First-principles data

r2SCAN+U shifted to the HSE06 gap predicts that monoclinic Sr$_{2}$NiPaO$_{6}$ (space group C2/m) has a refractive index at 589 nm normal to the bc plane of 2.14, a refractive index along the b axis at 589 nm of 2.63 and a RI at 589 nm (along c) of 2.68. r2SCAN predicts that tetragonal V$_{5}$B$_{2}$Sb (space group I4/mcm) has an electric field gradient (EFG) V$_{zz}$ at boron nuclei of 0.51 ×10²¹ V/m², a η of the EFG at B of 0.19, a magnitude of the B quadrupole coupling constant of 0.503 MHz, a highest pure quadrupole resonance frequency of boron of 0.253 MHz, an electric field gradient (EFG) V$_{zz}$ at antimony nuclei of 8.49 ×10²¹ V/m² and a η of the EFG at Sb of 0.00.